DFT results

| Crystal | Symmetry | System | Method | Remark | Result |
|---|---|---|---|---|---|
| rhombohedral Pd3S8 | R-3 | neutral Pd_i, 33-site supercell | BEEF-vdW | - | DOS within ~0.4 eV of E_F 0.532 states/eV per atom |
| Ba3NbFe2O9 | P-3m1 | - | DFT (PBEsol) | doubtful: the average over energy may be far from the value at the Fermi level itself, and can even change the other way | DOS within ~0.4 eV of E_F 0.233 states/eV per atom; spin polarization around the Fermi energy -46.40 % |